Computed values

[r²SCAN+rVV10] Si(111) with one H bonded to every outermost Si atom, etch step (*Si)3SiH + HF(g) → (*Si)2SiHF + *SiH (HF breaking the Si-Si back bond), surface area of 1.15 nm² per cell: ΔZPE of activation from the adsorbed state = -0.12 eV, zero-point energy correction to the transition-state energy, relative to the separated reactants = -0.07 eV, change in zero-point energy on adsorption, before reaction = 0.04 eV, ZPE correction to the reaction energy (separated reactants → product) = 0.04 eV